Computed values

Task: estimate the rVV10 result for triclinic C8H12O4 in P-1 (under 6 GPa).
Answer: hole effective mass mh* harmonically averaged over directions 2.082 mₑ

Q: What does r²SCAN give for C9H9ClO3 in P21?
A: The hole effective mass mh* harmonically averaged over directions is 2.706 mₑ.